Calculated properties

rev-vdW-DF2//r2SCAN+rVV10 predicts that the etch reaction MgCl2(s) + CNCH3(g) → MgCl2(CNCH3)(g) of MgCl2 bulk (R-3m) (remark: only r2SCAN+rVV10 has a lab check's verdict) has an overall reaction energy per atom removed of 1.39 eV.

r²SCAN predicts that substitutional Si on the Ga site near the interface of Si3N4 on the polar faces of Al0.25Ga0.75N (3.2 Å from interface 1 on the Al0.25Ga0.75N side, metal-face Al0.25Ga0.75N(0001) in contact with Si3N4) (remark: one site in one model; shallow levels aren't counted) has a stable charge across the gap of Al0.25Ga0.75N of 1 e.

r²SCAN gives regular network Al-O bond near the interface of a-SiO2 with an a-Al2O3 overlayer (0.1 Å into the amorphous Al2O3 from interface 2, total charge 0, reaction: Al-O + H2 → Al-H + H-O) (remark: one path at one site in one model; the bonds that change differ from those named; not checked against measurements) an energy of the initial state relative to the neutral site alone and H2 in the gas of 0.50 eV and an energy of the final state relative to the neutral site alone and H2 in the gas of 1.37 eV.

RPBE on r2SCAN geometries gives an Ti atom occupying an Ru site in amorphous Ru50Ti50 (averaged over sites) (remark: the same calculation in r2SCAN missed its lab check; a learned potential made the glass; only 2 sites gave a value; sites were chosen for an easy hop of the host's atom) an activation energy of the vacancy hop relative to Ru's own (barrier difference less binding) of 0.23 eV.

optB88-vdW//rev-vdW-DF2 predicts that the reaction Ir(C2H4)2(acac)* + O* → Ir(C2H4)2* + CH3C(O)2CHC(CH3)O* on Ir(100) (acac: acetylacetonate) (remark: the same calculation in rev-vdW-DF2 missed its lab check; the path may rise further; only an estimate, as no saddle converged) has an activation barrier from the separately adsorbed reactants of 0.92 eV.

r²SCAN predicts that Si diffusion along the coincidence interface of Cu(111) with bcc Ta(110) (14:10 surface unit cells, twist angle 10.2°, in-plane strain in Ta of 3.1% and -2.7%) (remark: this method missed its lab check; an idealized interface) has a migration barrier of the Si interstitial or interstitialcy (along [-101]) of 0.79 eV and a migration barrier of the Si interstitial or interstitialcy (along [1-21]) of 0.79 eV.

harmonic transition-state theory on rev-vdW-DF2 predicts that the reaction PtO(cod)* → Pt(cod)* + O* on Pt(111) (cod: 1,5-cyclooctadiene) (remark: this method missed its lab check on barriers) has a log10 of the forward rate constant in s⁻¹ (200 °C) of 11.5, a log10 of the forward rate constant in s⁻¹ (300 °C) of 11.7, a log10 of the forward rate constant in s⁻¹ (400 °C) of 11.9 and a log10 of the backward rate constant in s⁻¹ (300 °C, per site at unit coverages) of 6.9.

PBE0-D3(BJ) on r2SCAN+rVV10 geometries gives the reaction Ge-S + H2S → Ge-SH + H-S of one molecule with one Ge-S bond in GeS2 glass (breaking one 2.15 Å bond, chosen for its low saddle-point energy, between an attacked Ge with 3 S ligands and a leaving S linking 2 Ge at an angle of 105°) (remark: a learned potential made the glass) a theoretical gap of the cell at Γ (before the molecule comes) of 2.79 eV and a theoretical gap of the cell at Γ (with the molecule beside it, before it reacts) of 3.06 eV.

rev-vdW-DF2//r2SCAN+rVV10 predicts that the etch step (*NH)2(*O)SiF + HF(g) + NH3(g) → (*NH)(*O)SiF2 + *NH2 + NH3(g) (HF breaking the Si-N back bond, with NH3 as the proton's relay) on amorphous Si2N2O with NH2, OH and NH surface densities of 1.7, 3.4 and 3.4 nm⁻², respectively (Si site with initial bond lengths Si–F 1.59 Å, Si–O 1.64 Å, Si–N 1.69 and 1.71 Å, 1.71 Å bond cleaved, 1.18 nm² cell) (remark: r2SCAN+rVV10 missed its lab check on barriers; a higher saddle may lie on the way; a proton is already shared or passed in the adsorbed state; its edge-sharing tetrahedra may be unusually reactive; one patch of a glass that a learned potential made; one site of one small amorphous model; the surface is metastable, as it has a lower form) has an activation barrier (from the adsorbed state) of 0.69 eV.

r2SCAN+rVV10 predicts that the band of the rock of CH3 bonded to C (mixed with the wag of CH2 bonded to C and Zn; the 2nd highest in wavenumber of 5 such; one mode per cell) at the reacting site after the step ZnEt2 → ZnEt* + Et* on clean Mo(110) surface (1.1 nm² surface cell) (remark: the product may have lower forms) has a share of the named motion in the band of 49 %.

r2SCAN-D4/SMD//B3LYP-D4 gives the Si–O bond-breaking reaction of the HF2⁻ anion with the silylated oxide or low-κ film model cluster Si(OH)3-OSi(CH3)3 in water (microsolvated by 3 extra waters, 1 mol/L etchant, associative route) (remark: this method missed its lab check; the change with temperature is unreliable) a log10 of the Eyring rate per bond in s⁻¹ (80 °C, 1 mol/L of etchant) of -1.4.

transition-state theory on HSE06-D3(BJ)//r2SCAN+rVV10 with a CCSD(T) cluster correction predicts that the reaction O-BCl(OH)* + H2O → O-B(OH)2* + HCl (co-reactant's ligand exchange; following O-H* + BCl3 → O-BCl2* + HCl and then O-BCl2* + H2O → O-BCl(OH)* + HCl; the grafted B is bonded to one O of the surface) on α-cristobalite SiO2(101) at a hydroxyl coverage of 4.9 nm⁻² (one OH per silanol Si) (cell area 1.63 nm²) (remark: r2SCAN+rVV10 missed its lab check on barriers) has a log10 of the rate of crossing the barrier in s⁻¹ (from the gas at 1 Torr, per free site, 100 °C) of 2.3, a log10 of the rate of crossing the barrier in s⁻¹ (from the gas at 1 Torr, per free site, 200 °C) of 2.0, a log10 of the rate of crossing the barrier in s⁻¹ (from the gas at 1 Torr, per free site, 300 °C) of 1.9, a log10 of the rate of crossing the barrier in s⁻¹ (from the gas at 1 Torr, per free site, 400 °C) of 1.8, a log10 of the rate constant of crossing the barrier in s⁻¹ (from the adsorbed state, 100 °C) of 4.3 and a log10 of the rate constant of crossing the barrier in s⁻¹ (from the adsorbed state, 200 °C) of 5.9.

HISS gives interstitial oxygen near the interface between SiO2 and Si(001) (0.1 Å into the amorphous SiO2 from interface 1, bonded to 2 Si at charge 0, Fermi level at the VBM of Si, against O2 molecules) (remark: one site in one model; not checked against measurements) a formation energy (charge 0) of -4.64 eV.

r2SCAN on HSE06 geometries predicts that the complex formed by a S-for-O substitution and a N-for-O substitution (SO–NO) in β-Ga2O3 (C2/m) (charge 0, spin 1/2, on the O site with 3 Ga at a mean 1.91 Å and the O site with 3 Ga at a mean 1.87 Å, about C1 symmetry, nucleus: N with 3 Ga at 1.86 to 1.94 Å, part of the defect and with the most spin) (remark: this charge is never the stable one; in a test radical the isotropic part was over 25% off the all-electron value) has an isotropic ¹⁴N hyperfine coupling a of 60.5 MHz and an axial ¹⁴N hyperfine coupling b (A∥ = a + 2b) of 40.5 MHz.

rev-vdW-DF2 on r2SCAN+rVV10 geometries predicts that the reaction Sn-O + HBr → Sn-Br + H-O of one molecule with one Sn-O bond in SnO2 glass (lowest value found among bonds of this type) (remark: the same calculation in r2SCAN+rVV10 missed its lab check on reaction energies; a learned potential made the glass; the search is unsure in glasses with a metal; includes a lasting rearrangement of the glass) has a reaction energy (from the free gas and the empty glass, negative if favourable) of 0.18 eV.

ωB97M-V/SMD//B3LYP-D4 predicts that the wet chemical oxidation of the Si-Si bond in silicon (cluster model SiF3-SiH2SiH3) by aqueous HO2⁻ (3 extra explicit H2O, [etchant] = 1 M, multistep oxidation pathway) (remark: this method missed its lab check) has a Gibbs energy of the reactant complex relative to the separated reactants (25 °C) of 15.8 kJ/mol, a Gibbs energy of the first intermediate relative to the separated reactants (adduct, 25 °C) of -67.4 kJ/mol, a Gibbs energy of the second transition state relative to the separated reactants (Si-O forms and 3 H transfers, 25 °C) of -2.6 kJ/mol, a Gibbs energy of the second intermediate relative to the separated reactants (adduct, 25 °C) of -38.0 kJ/mol, a Gibbs energy of the third transition state relative to the separated reactants (Si-O breaks, 25 °C) of -37.7 kJ/mol and a Gibbs energy of the third intermediate relative to the separated reactants (adduct, 25 °C) of -62.1 kJ/mol.